Within r²SCAN+rVV10, Th₄B (111) [Pm3̄m] is found to have a surface formation energy of 1.3 J m-2.
Within r²SCAN, with faces that PET-OMat relaxed and DFT didn't, Ba2MgTeO6 [Fm-3m] is found to have a formation energy ΔEf of a 5 nm nanocrystal, based on slabs optimized with a machine-learning force field alone of -2.418 eV atom⁻¹.
Within r2SCAN, Th₂RuPtSb₄ [P4̄m2] (remark: the magnetic order is undecided) is found to have a maximum local magnetic moment of 0.87 μ_B, a saturation magnetization of 0.09 T, an absolute DOS spin polarization at EF of 31 % and an E(lowest non-FM order) − E(FM) of 3 meV per magnetic atom.
Within r²SCAN+D4, CdI [P2₁/m] is found to have a mass density of 5.08 g/cm3.
Within r²SCAN+rVV10, TlPb₂BrCl₆ [C2/m] is found to have a mass density of 5.35 g/cm3, a decomposition energy (negative if stable) of 35 meV/atom and an E_coh per atom of 2.96 eV atom⁻¹.
Ca₂MgH₆ [I4/mmm] was studied in r2SCAN, where its heat of formation equals -0.5 eV atom⁻¹.
Within PBE, Ni Σ5(310) GB + B + Nb is found to have a work of separation (WoS) of 4.47 J m-2, an E_seg of -1.22 eV per solute, an embrittling potency of -0.553 eV per solute and a segregation energy of the least strongly bound solute atom of -0.952 eV.
Within VASP (PBE), TiN on 2.1 nm HfO2 and 0.7 nm SiO2, oxygen plane with 3 vacant, contact plane with 4 vacant, second plane with 2 C is found to have a threshold voltage of 0.130 V, a log10(JG) of -4.46 A/cm², a channel sheet carrier density of 8.41 10¹²/cm² and an effective workfunction of 4.34 eV.